At the RPBE level, the (001) surface of AgGa₂ (P4/mmm, tetragonal) (remark: relaxed again to a volume 12% larger than its try's) shows an adsorption energy of H by RPBE of 0.26 eV, an adsorption energy of OH by RPBE of 0.03 eV and an adsorption energy of H less that of OH by RPBE of 0.23 eV.
According to RPBE, the (112) surface of Hf₃Ni₇Si₄ (C2/m, monoclinic) has an adsorption energy of H by RPBE of -0.64 eV.
According to RPBE, the (100) surface of La₄RuAg (F4̄3m, cubic) has an adsorption energy of H by RPBE of -0.73 eV.
According to RPBE, BaMg₅Ga₂ (Immm, orthorhombic) has an adsorption energy of H by RPBE of -0.34 eV.
At the RPBE level, the (111) surface of Fe₁₂SiB₅ (Immm, orthorhombic) shows an adsorption energy of H by RPBE of -0.558 eV.
According to RPBE, the (100) surface of FeBi₂ (I4/mcm, tetragonal) has an adsorption energy of H by RPBE of 0.302 eV.
According to RPBE, the (111) surface of PuIn₇ (Fm3̄m, cubic) has an adsorption energy of H by RPBE of 0.17 eV.
According to RPBE, the (103) surface of LaMg₅Zn₂ (Immm, orthorhombic) has an adsorption energy of H by RPBE of -0.36 eV.
According to RPBE, the (110) surface of Heusler Ni₂TiIn has an adsorption energy of H by RPBE of -0.68 eV, an adsorption energy of OH by RPBE of -1.081 eV and an adsorption energy of H less that of OH by RPBE of 0.40 eV.
At the RPBE level, the (011) surface of Ni3RhSi4 (Pm) shows an adsorption energy of H by RPBE of -0.536 eV, an adsorption energy of CO by RPBE of -0.72 eV and an adsorption energy of H less that of CO by RPBE of 0.18 eV.
According to RPBE, the (101̄0) surface of Lu₃Tl (P6₃/mmc, hexagonal) has an adsorption energy of H by RPBE of -0.79 eV.
At the RPBE level, the (101̄) surface of Hf₂CuAs (P2₁/m, monoclinic) shows an adsorption energy of H by RPBE of -0.371 eV.
According to RPBE, the (10-12) surface of HfTaB4 (P6/mmm) has an adsorption energy of H by RPBE of -0.58 eV.
At the RPBE level, the (101̄0) surface of BaNi₂Cu₃ (P6/mmm, hexagonal) shows an adsorption energy of H by RPBE of -0.41 eV.
At the RPBE level, the (0001) surface of KZnAs (P6₃/mmc, hexagonal) shows an adsorption energy of H by RPBE of 0.73 eV.
At the RPBE level, the (100) surface of Mg₃CdTe₄ (P4̄3m, cubic) shows an adsorption energy of H by RPBE of 1.58 eV.